First-principles data

Q: What does r2SCAN+rVV10 give for MoOCl₄ on clean W(110) (coverage 0.88 per nm², reacted: split into MoCl2 (on W), O (on W) and 2 × Cl (on W), 1 Mo-O and 2 Mo-Cl bonds opened)?
A: The shortest adsorbate–surface Mo–W distance is 2.44 Å, the shortest adsorbate–surface Cl–W distance is 2.46 Å and the shortest adsorbate–surface O–W distance is 2.03 Å.